Computed values

r²SCAN, initial state alone predicts that Ti2Rh6B (Fm-3m) (element: Rh) has an average Rh 3d5/2 binding energy in the initial-state approximation of 307.05 eV and a range of initial-state Rh 3d5/2 binding energies across sites of 0.00 eV.